Calculations on the reaction [C2H3O2]* + Hf(MeCp)2Me(OMe) → Me* + [C2H3O2]Hf(MeCp)2(OMe) (Hf(MeCp)2Me(OMe) = methoxo(methyl)bis(methylcyclopentadienyl)hafnium) at a full inhibitor layer of acetic acid (bound by AcOH + NH2* → C2H3O2* + NH3; 4.3 per nm²), less one molecule per cell, on amorphous Si3N4 with 4.3 NH2 and 4.3 NH per nm² (1.16 nm² cell) with optB88-vdW//r2SCAN+rVV10 (remark: not checked against measurements; its edge-sharing tetrahedra may be unusually reactive; one patch of a glass that a learned potential made; the slab has a lower form) yield a ΔE_rxn (separated reactants → adsorbed products) of -1.72 eV and a ΔE_rxn (separated reactants → separated products) of -0.66 eV. With RPBE//rev-vdW-DF2, we obtain for the reaction N(CH3)3* → CH3N(CH2)CH3* + H* on Rh(111) (remark: not checked against measurements) a ΔE_rxn (species adsorbed separately) of -0.01 eV. With rev-vdW-DF2//r2SCAN+rVV10, we obtain for the reaction O-H* + Hf(NMe2)4 → O-Hf(NMe2)3* + HNMe2 (first ligand exchange) on Si0.5Ge0.5(100), with OH on each dimer's Si and H on its Ge, on alternate sides of the row (1.22 nm² cell) (remark: not checked against measurements; one random arrangement of the alloy) a ΔE_rxn from the separated reactants to the separated products of -1.42 eV, a reaction energy ΔE, separated reactants → adsorbed products (before desorption) of -2.24 eV and an energy needed to release the adsorbed product into the gas phase of 0.81 eV. Calculations on the reaction OctSH → C8H17S* + H* (by S-H scission, on the surface's metal atoms; OctSH = 1-octanethiol) on pristine TiN(100) (1.78 nm² cell) with r2SCAN+rVV10 (remark: not checked against measurements) yield a reaction energy from the separated reactants to the adsorbed products, with the surface annealed of -1.97 eV. Calculations on the dissociation of adsorbed Al(N(CH3)2)F into adsorbed AlF and N(CH3)2 on Al-terminated Al3Ti(110) with RPBE//rev-vdW-DF2 (remark: this method puts whole depositions too far uphill) yield a ΔE_rxn (species adsorbed separately) of 0.40 eV. With RPBE//rev-vdW-DF2, we obtain for the reaction cyclo[CCCHCHCHCH]* → CHCHCHCHCC* on Si-terminated tetragonal WSi2(112) (remark: not checked against measurements; the surface itself rearranges) a ΔE_rxn (species adsorbed separately) of 1.00 eV. Calculations on the reaction O-[C4H12NSi]* + Hf(OtBu)4 → O-Hf(OtBu)3* + [C4H12NSi]OtBu (Hf(OtBu)4 = tetrakis(tert-butoxo)hafnium) at a full inhibitor layer of bis(dimethylamino)dimethylsilane (bound by SiMe2(NMe2)2 + H* → SiC4H12N* + C2H7N; 1.7 per nm²) on amorphous HfO2 surface with an OH density of 6.7 nm⁻² (1.19 nm² cell) with rev-vdW-DF2//r2SCAN+rVV10 (remark: not checked against measurements; one patch of a glass that a learned potential made; the separated products may be too high) yield a ΔE_rxn (separated reactants → separated products) of -0.30 eV. Calculations on the reaction Ti(CH3)* + H* → Ti* + CH4* on Si-terminated TiSi(210) (axes b < c < a) with r2SCAN+rVV10//rev-vdW-DF2 (remark: this method puts whole depositions too far uphill) yield a ΔE_rxn (species adsorbed separately) of 0.26 eV. With rev-vdW-DF2, we obtain for the reaction N2H4* + CH3O* → CH3OH* + NH2NH* on N-terminated ε-TaN(10-11) (remark: not checked against measurements) a ΔE_rxn (species adsorbed separately) of 0.34 eV. Calculations on the reaction Ge-S + HF → Ge-F + H-S of one molecule with one Ge-S bond in amorphous GeS2 (at one 2.27 Å bond picked as typical, with the attacked Ge bonded to 4 S, and the leaving S to 2 Ge at an angle of 82° to the bond) with rev-vdW-DF2 on r2SCAN+rVV10 geometries (remark: the same calculation in r2SCAN+rVV10 missed its lab check on reaction energies; a learned potential made the glass) yield a net reaction energy E_rxn (reference: molecule in vacuum and empty glass matrix, negative values favorable) of -0.16 eV. With r2SCAN+rVV10, we obtain for the reaction Si-H + NH3 → Si-NH2 + H2 of one molecule with one Si-H bond in amorphous SiN:H containing 20 at.% hydrogen (modeled as Si44N62H26) (lowest found in a search over such bonds) (remark: this method missed its lab check on reaction energies; the glass is a bond-switching model) a reaction energy E_rxn (w.r.t. the isolated molecule and bare glass, by-product outgassed, negative if downhill) of -0.93 eV. With rev-vdW-DF2//r2SCAN+rVV10, we obtain for the reaction HfCl4 → HfCl3* + Cl* at a full inhibitor layer of 3-hexyne (bound by hexyne → C6H9* + ½ H2; 3.4 per nm²) on bare W(110) (1.48 nm² cell) (remark: not checked against measurements) a ΔE_rxn (separated reactants → adsorbed products) of 0.89 eV. With optB88-vdW//rev-vdW-DF2, we obtain for the elementary step CH2C(CH2)NCHC* + * → CH2C(CH2)N* + CHC* on Si-terminated NiSi2(111) (remark: not checked against measurements) a ΔE_rxn (species adsorbed separately) of 0.41 eV. With rev-vdW-DF2//r2SCAN+rVV10, we obtain for the etch step *RuO2 + *O → RuO3(g) (the Ru is an adatom, and takes O from the terrace) on (0001) surface of ruthenium carrying 8.9 O per nm² on the terrace (1.01 nm² cell) (remark: not checked against measurements) a reaction energy with the separated products as the final state of 3.70 eV, a ΔE to the adsorbed final state, prior to desorption of 0.41 eV, an energy of the desorbed gaseous product relative to its adsorbed state of 3.28 eV, an E(adsorbed product, lowest form found) − E(reactant state) of -0.07 eV and an energy to desorb the gaseous product from its lowest-energy adsorbed form found of 3.77 eV. With rev-vdW-DF2, we obtain for the reaction CH2N* → CH2* + N* on Si-terminated ZrSi2(021) (axes c < a < b) (remark: not checked against measurements) a ΔE_rxn (species adsorbed separately) of -0.50 eV. Calculations on H transfer from adsorbed SiH2Br to the Mo/Si-terminated tetragonal MoSi2(110) surface to give SiHBr* and H* with optB88-vdW//rev-vdW-DF2 (remark: not checked against measurements) yield a ΔE_rxn (species adsorbed separately) of 0.12 eV.